Simulation summary

Sc$_{5}$Ru$_{6}$Sb (scandium ruthenium antimonide) (space group Immm) by DFT (r2SCAN) => wavelength of the reflectance dip 720 nm, minimum reflectance of the dip 36 %
Zr-Ta compound Zr$_{4}$Ta$_{3}$ (space group P6/mmm) by DFT (r2SCAN) => wavelength of the reflectance dip 510 nm, minimum reflectance of the dip 56 %
Sc-Ni-Zn compound ScNi$_{2}$Zn (space group Fm$\bar{3}$m) by DFT (r2SCAN) => wavelength of the reflectance dip 550 nm, minimum reflectance of the dip 47 %
Ca-Sc-Pt compound CaSc$_{2}$Pt$_{2}$ (space group I4/mmm) by DFT (r2SCAN) => wavelength of the reflectance dip 400 nm, minimum reflectance of the dip 29 %
Eu-Zn compound EuZn (space group Pm$\bar{3}$m) by DFT (r2SCAN) => wavelength of the reflectance dip 530 nm, minimum reflectance of the dip 46 %
USbTe (space group P4/nmm) by r2SCAN+rVV10 => wavelength of the reflectance dip 600 nm, minimum reflectance of the dip 29 %
LaRhZn (space group Pnma) by DFT (r2SCAN) => wavelength of the reflectance dip 670 nm, minimum reflectance of the dip 51 %
La-Nb-Sn compound LaNbSn$_{3}$ (space group P6$_{3}$/mmc) by DFT (r2SCAN) => wavelength of the reflectance dip 620 nm, minimum reflectance of the dip 52 %
La-Sc-Ag-Sn compound La$_{2}$ScAg$_{3}$Sn$_{4}$ (space group P$\bar{4}$m2) by DFT (r2SCAN) => wavelength of the reflectance dip 720 nm, minimum reflectance of the dip 50 %
Ta-Mo-Zn compound Ta$_{2}$MoZn (space group P4/mmm) by DFT (r2SCAN) => wavelength of the reflectance dip 470 nm, minimum reflectance of the dip 51 %
Er3Pd20P6 (space group Fm-3m) by DFT (r2SCAN) => wavelength of the reflectance dip 410 nm, minimum reflectance of the dip 39 %
Sc$_{8}$CAs$_{3}$Te$_{4}$ (space group R$\bar{3}$m) by DFT (r2SCAN) => wavelength of the reflectance dip 550 nm, minimum reflectance of the dip 32 %